Calculated properties

* InAlSe2 (space group Cm), +1% uniaxial strain along [100]: PBE+D3(BJ) (remark: doubtful) average electron effective mass 0.29 m0